Computed values

ZrPd4Al3 [R-3m] | GGA-PBEsol | bulk modulus 150 GPa
ScCoSn<sub>4</sub> [Fmmm, orthorhombic], Fe at the Co position, 1/4 substitution | r2SCAN+rVV10 (remark: doubtful: the cells may be in different spin or electronic states, so their differences needn't come from the stated change) | density of states within about 0.4 eV of the Fermi level 0.483 states/eV per atom